formula & system & functional & remark & integrated spin magnetization in the atom's Voronoi volume [electrons] \\
\hline
elemental silicon & (Crᵢ–Al_Si) defect complex, charge +1, spin 2, about Cs symmetry, nucleus: Si with 3 Si at 2.35 to 2.37 Å, 1 Al at 2.55 Å and 1 Cr at 2.65 Å, 2.65 Å from the atom with the most spin, mean of 2 alike & PBEsol on HSE06 geometries & - & 0.035 \\
4H-carborundum & (v_Si–Mg_Si) defect complex, 4H polytype, charge +1, spin 3/2, on the quasi-cubic site of Si and the quasi-cubic site of Si, about C1 symmetry, nucleus: Si with 4 C at 1.83 to 1.90 Å, 1.83 Å from the atom with the most spin & r²SCAN on HSE06 geometries & a state with opposed spins is lower; the ground state is unsure & 0.008 \\